{"formula": "KCm₂F₈", "sg": "C2/m, monoclinic", "xc": "r2SCAN", "formation energy [eV/atom]": -3.7}
{"formula": "La2 Mn1 Si2", "sg": "C2/m, monoclinic", "xc": "r2SCAN", "formation energy [eV/atom]": -0.7}
{"formula": "Ag1 Ga14 Mg1", "sg": "P4/mmm, tetragonal", "xc": "r2SCAN", "formation energy [eV/atom]": 0.1}
{"formula": "Au2 La1 Zn4", "sg": "P4₂/mnm, tetragonal", "xc": "r2SCAN", "formation energy [eV/atom]": -0.5}
{"formula": "Ge2 Mg1 Pt1", "sg": "Cmcm, orthorhombic", "xc": "r2SCAN", "formation energy [eV/atom]": -0.4}
{"formula": "Cr2 Mn1 O8 Ru1", "sg": "Cmmm, orthorhombic", "xc": "r2SCAN+U", "formation energy [eV/atom]": -1.8}
{"formula": "V4 W1 Zr1", "sg": "F4̄3m, cubic", "xc": "r2SCAN", "formation energy [eV/atom]": 0.0}
{"formula": "Bi2 Cs2 Li1 Lu1", "sg": "Ibam, orthorhombic", "xc": "r2SCAN+rVV10", "formation energy [eV/atom]": -0.7}
{"formula": "C3 Cr4 Ge3 Zr2", "sg": "C2/c, monoclinic", "xc": "r2SCAN", "formation energy [eV/atom]": -0.3}
{"formula": "Ba1 O4 Rh1 Sr1", "sg": "I4mm, tetragonal", "xc": "r2SCAN", "formation energy [eV/atom]": -2.2}
{"formula": "Cr1 Ir2 Ta1", "sg": "I4/mmm, tetragonal", "xc": "r2SCAN", "formation energy [eV/atom]": -0.5}
{"formula": "Ga1 Ti1 V4", "sg": "Cmmm, orthorhombic", "xc": "r2SCAN", "formation energy [eV/atom]": -0.1}
{"formula": "Cu4 Fe1 Pt7", "sg": "C2/m, monoclinic", "xc": "r2SCAN", "formation energy [eV/atom]": -0.2}
{"formula": "Rh1 V4 W1", "sg": "C2/m, monoclinic", "xc": "r2SCAN", "formation energy [eV/atom]": -0.3}
{"formula": "WAs2", "sg": "Cmc21", "xc": "r2SCAN", "formation energy [eV/atom]": 0.0}
{"formula": "As1 La4 Sn2", "sg": "I4̄2d, tetragonal", "xc": "r2SCAN", "formation energy [eV/atom]": -1.1}